DFT results

KTl2ScF6 (Fm-3m)
functional: HSE06
theoretical energy band gap: 6.0 eV

tetragonal Ca1 F1 H1 (P4/nmm)
functional: r²SCAN
volume per atom: 13 Å³/atom